crystal	symmetry	method	remark	formation energy from the elements [eV/atom]
hafnium tungsten carbide (Hf2WC3)	P-3m1, No. 164	WC	doubtful: it includes the strain energy of another functional's geometry	-0.75
intermetallic Ti2Ag5Au	Cmmm, No. 65	DFT-PBEsol	-	-0.01